Simulation summary

compound & symmetry & system & method & remark & result \\
\hline
orthorhombic Ba2Ta2O7 & Cmcm, orthorhombic & - & HSE06 hybrid DFT & - & calculated band gap E_g 4.4 eV \\
tetragonal CuHg2GaS4 & I-42m, tetragonal & - & r²SCAN+rVV10 & - & net spin moment 0.0 μB/atom \\
TaAl2 & I41/amd & - & r2SCAN meta-GGA & - & shear elastic modulus 90 GPa; E-modulus 224 GPa \\
double perovskite barium indium tantalate & - & temperature: 300 & Boltzmann equation in r²SCAN & - & lattice thermal conductivity (κ_xx + κ_yy + κ_zz)/3 at room temperature in r2SCAN 6.59 W m⁻¹ K⁻¹; smallest principal value of the lattice thermal conductivity tensor at room temperature from the Boltzmann transport equation with r²SCAN 6.59 W m⁻¹ K⁻¹; anisotropy factor κ_lat(max)/κ_lat(min) at room temperature from the BTE with the r2SCAN meta-GGA 1.00; mean relative phonon linewidth at room temperature (r2SCAN) 2.1 %; proportion of κ_L due to wave-like phonon tunnelling at room temperature (Boltzmann equation, r2SCAN) 5.78 % \\
Sr4SbAsO & I4mm & - & r2SCAN meta-GGA & - & ρ 4.55 g/cc; energy relative to the most stable decomposition products -3 meV/atom; E_coh per atom 4.05 eV atom⁻¹ \\
rhombohedral La2Rh4Zn3 & R-3m, rhombohedral & - & r2SCAN meta-GGA & - & bulk modulus B_0 116 GPa \\
rhombohedral Ti4CN3 & R-3m, rhombohedral & - & r2SCAN meta-GGA & - & ΔE_f -1.7 eV atom⁻¹ \\
tetragonal LaOsGe3 & I4mm, tetragonal & - & r2SCAN meta-GGA & - & bulk modulus B_0 108 GPa \\
CuPt-type InGaP2 & - & - & the Wannier-Mott model (on r²SCAN's masses and permittivity) & by the Wannier-Mott model & calculated exciton binding energy E_b accounted for in the optical band gap 0.01 eV \\
tetragonal BiAl2S4 & P4/nnc, tetragonal & - & r2SCAN meta-GGA & - & shear elastic modulus 21 GPa; E-modulus 50 GPa \\
monoclinic Zr5N2 & C2/c, monoclinic & (1 1 -1) face & r2SCAN meta-GGA & - & work function φ 3.2 eV \\
tetragonal NaNdO2 & I4_1/amd, tetragonal & - & r2SCAN meta-GGA & - & ΔE_f -2.9 eV atom⁻¹ \\
tetragonal In2Ga & I4/mcm, tetragonal & (3 1 2) face & r²SCAN+rVV10 & - & work function φ 4.1 eV \\
monoclinic KIn5S8 & C2/m, monoclinic & - & r²SCAN+rVV10 & - & shear elastic modulus 20 GPa; E-modulus 52 GPa \\
rhombohedral Sr2LaN2 & R-3m, rhombohedral & - & r2SCAN meta-GGA & - & shear elastic modulus 14 GPa; E-modulus 37 GPa \\
triclinic RbCO2N4 & P-1, triclinic & - & a calculation of effective masses (r²SCAN on HSE06's structure, without spin-orbit coupling) & - & electron DOS mass 25.30 mₑ; DOS effective mass m_d* for holes 12.30 mₑ; avg. m_h* 17.26 mₑ; minimum CB to CB+1 separation ΔE_min around the CBM 0.79 eV; minimum directional electron effective mass 45.67 mₑ; splitting between the spin-up and spin-down conduction band minima 0.00 eV \\
orthorhombic beryllium silicon nitride & Pna2_1, orthorhombic & (1 1 0) face & r2SCAN meta-GGA & may be polar & surface energy γ 2.7 J m-2 \\
hexagonal Ti2CS & P6_3/mmc, hexagonal & - & r2SCAN meta-GGA & - & ρ × λ 29.4 10⁻¹⁶ Ω m²; (ρλ)_min (best transport axis) 26.8 10⁻¹⁶ Ω m²; ρ × λ (worst-case axis) 36.2 10⁻¹⁶ Ω m²; current spin polarization P (majority minus minority) 0.00 % \\
orthorhombic HfSe5 & Cmcm, orthorhombic & - & r²SCAN+rVV10 & - & shear elastic modulus 15 GPa; E-modulus 40 GPa \\
HfFeGe & P-62m & (20-21) surface & r2SCAN meta-GGA & - & work function φ 4.1 eV \\
orthorhombic KCu2NbSe4 & Ama2, orthorhombic & - & r²SCAN with spin-orbit coupling & - & r²SCAN spin-splitting energy ΔE at the VBM 0.000 meV; linear spin-splitting coefficient at the valence band maximum (r2SCAN) 0.03 eV Å; proportion of Rashba-type spin texture at the VB edge calculated with r²SCAN 0.00 %; CBM spin splitting (r2SCAN) 1 meV; valley splitting Δ_v of the valence band edge at the r²SCAN level 0.000 meV \\
trigonal Sr5Nb4O15 & P-3c1, trigonal & - & r2SCAN meta-GGA & - & high-frequency dielectric constant ε_∞ (r2SCAN) 4.49 \\
Ba3Au4Sn4 & Immm & (114) surface & r2SCAN meta-GGA & - & work function φ 3.2 eV \\
CaMnO2 & R-3m & - & r2SCAN meta-GGA & - & maximum local magnetic moment 4.24 Bohr magnetons; magnetization 0.00 T; E(lowest non-FM order) − E(FM) -20 meV per magnetic atom \\
monoclinic ScGa3N4 & Cm, monoclinic & - & ensemble Monte Carlo (on r²SCAN's valleys corrected by HSE06) & - & relative decrease in electron velocity between the peak-velocity field and twice that field 48 %; maximum electron drift velocity 2.89 10⁷ cm/s; field E at which electron v_d reaches 90% of v_max 130 kV/cm; MC-simulated electron mobility μ_n along the applied field 1700 cm² V⁻¹ s⁻¹; electric field at peak electron drift velocity 180 kV/cm; average carrier energy for electrons under a 300 kV/cm applied field 1.106 eV \\
rhombohedral Li4YP2 & R-3m, rhombohedral & - & r²SCAN+D4 & - & cell volume per atom 15 Å^3/atom \\
monoclinic Ca2V3O8 & C2/m, monoclinic & - & Boltzmann equation in r²SCAN+U & without scattering by spins & ratio of maximum to minimum directional lattice thermal conductivity at room temperature from the Boltzmann transport equation with r2SCAN+U 1.16; lattice thermal conductivity along the least conductive direction at room temperature (BTE, r2SCAN+U) 5.50 W m⁻¹ K⁻¹; κ_l,avg (300 K, phonon BTE, r2SCAN+U) 5.81 W m⁻¹ K⁻¹; average lattice thermal conductivity at room temperature for a grain size of 50 nm (r2SCAN+U) 3.6 W m⁻¹ K⁻¹ \\
hexagonal NaPt2Se3 & P6_3mc, hexagonal & - & HSE06 hybrid DFT & - & calculated band gap E_g 1.7 eV \\
chalcopyrite AgAlSe2 & I-42d & - & HSEsol & - & net spin moment 0.0 μB/atom \\
Al2GeSe & I-42d & - & G₀W₀@r²SCAN & - & G₀W₀ valence-band complexity factor 6.0; G₀W₀ quasiparticle hole mass in the direction of smallest mass 0.65 mₑ; hole mass m_h at the G_0W_0 level (max. over directions) 0.85 mₑ; assured p-type complexity factor calculated with G0W0 2.9; assured DOS mass m_d* for holes from G₀W₀ 1.92 mₑ \\
rhombohedral Bi2SeS2 & R-3m, rhombohedral & - & strained cells' levels (r²SCAN, without spin-orbit coupling) & - & CBM deformation potential E_def 3.9 eV \\
monoclinic AcHgIn & C2/m, monoclinic & - & r2SCAN meta-GGA & - & ΔE_f -0.6 eV atom⁻¹ \\